Crystal & Symmetry & Functional & Energy of formation [eV/atom] & experiment \\
\hline
rock-salt gadolinium monosulfide & - & r2SCAN meta-GGA & -2.27 & formation enthalpy = -440 kJ/mol (298 K, solution calorimetry) \\
Na2ScO2F & P-3m1 & BEEF-vdW & -2.88 & - \\